Calculated properties

tetragonal Ag1 K5 O2 Se1 [P4/mmm] by WC => minimum optical phonon frequency ω_min at the Γ point (imaginary modes negative) 64.27 1/cm
Zr4In2AlGa [Cmmm], -1% biaxial strain in the (001) plane by GGA-PBEsol => E_strain 2.737 meV atom⁻¹, ⟨σ∥⟩ (tension positive) -2.083 GPa
cubic Bi1 O6 Pb2 Sc1 [Fm-3m] by SevenNet-0 (machine-learned potential) (remark: without LO-TO splitting) => ω_max(Γ) 772 1/cm
orthorhombic N2 Se1 Zn4 [Cmcm] by GGA-PBEsol => volume per atom 12.8 Å^3/atom
cubic Co1 Ga1 Nb1 Ru1 [F-43m] by GGA-PBEsol => Debye temperature from elastic constants 360.4 K
Cr5Ir [P4/mmm], +3% biaxial strain in the (001) plane by GGA-PBEsol (remark: doubtful) => E_strain 22.61 meV atom⁻¹, ⟨σ∥⟩ (tension positive) 9.662 GPa
tetragonal Cd3 S3 Se1 Zn1 [P4/mmm] by SOGGA (remark: doubtful: it includes the strain energy of another functional's geometry) => E_form -0.45 eV per atom
orthorhombic Mo2 S8 Ta1 Zr1 [Pmm2], +1% isotropic strain within the (010) plane by r2SCAN+rVV10 => electronic DOS in a window of about ±0.4 eV centered on the Fermi energy 0.483 states/eV per atom, E_strain 2.745 meV atom⁻¹, ⟨σ∥⟩ (tension positive) 2.324 GPa
tetragonal Ga1 Ni5 P1 [P4/mmm], under biaxial strain of +1.6% in the (100) plane, other dimensions fixed by r²SCAN => electronic DOS in a window of about ±0.2 eV centered on the Fermi energy 0.180 states/eV per atom, E_strain 7.975 meV atom⁻¹, ⟨σ∥⟩ (tension positive) 6.784 GPa
trigonal Fe2 Mg1 O9 Sr3 [P-3m1], -3% isotropic strain within the (0001) plane by LAK => hole effective mass (harmonic mean over directions) 1.232 m₀, maximum local spin moment 2.566 μ_B
tetragonal Au4 Cu3 [I4/mmm] by GGA-PBEsol => minimum optical phonon frequency ω_min at the Γ point (imaginary modes negative) 51.18 1/cm
monoclinic Nb1 O6 Sr2 Ti1 [C2/m] by r²SCAN => electronic DOS in a window of about ±0.2 eV centered on the Fermi energy 0.213 states/eV per atom
tetragonal Al3 Co4 [I4/mmm] by PET-OMat-S (machine-learned potential) => minimum optical phonon frequency ω_min at the Γ point (imaginary modes negative) 124.8 1/cm
C2H3AuClN [P21/m] by HSE06+D3(BJ) => volume per atom 14.2 Å^3/atom
orthorhombic In6 Rh4 Sc3 Ti3 [Amm2] by r²SCAN => electronic DOS in a window of about ±0.4 eV centered on the Fermi energy 0.583 states/eV per atom
TiWB2 [Amm2] by v2-sregTM (remark: doubtful) => ⟨vF⟩ 4.590 10⁵ m/s
tetragonal K1 Li1 Mo1 O4 [I-4] by GGA-PBEsol => volume per atom 18.7 Å^3/atom
InSbTe2 [R3m] by HSE (remark: doubtful: it includes the strain energy of another functional's geometry) => E_form -0.15 eV per atom
VRuCu2 [P4/mmm] by PET-OMat-S (machine-learned potential) => E_form 0.01 eV per atom
rhombohedral Co7 Cu1 Nb3 Ti1 [R3m], -4.5% strain along the [11-20] axis, no transverse cell relaxation by r²SCAN (remark: doubtful) => E_strain 35.44 meV atom⁻¹
monoclinic Li2 Mg1 S6 Y3 [C2/m], +0.75% shear, axes [001] and [010] by HSE => computed bandgap energy 0.00 eV
hexagonal C1 Li4 S1 Sr1 [P-6m2] by GGA-PBEsol (remark: doubtful: the gap is so narrow that the bands may be inverted) => hole effective mass (harmonic mean over directions) 0.708 m₀
monoclinic O8 Sr3 V2 [C2], -1.6% isotropic strain within the (001) plane by HSE => computed bandgap energy 5.24 eV [lab value: unstrained O8 Sr3 V2 (rhombohedral, R-3m): optical gap 3.85 eV (fundamental absorption boundary, optical absorption)]
hexagonal Al1 Ru3 Sn1 Y1 [P63/mmc], +2.4% isotropic strain within the (0001) plane by r2SCAN+D3(BJ)-ATM => electronic DOS in a window of about ±0.4 eV centered on the Fermi energy 1.022 states/eV per atom, E_strain 16.49 meV atom⁻¹, ⟨σ∥⟩ (tension positive) 5.848 GPa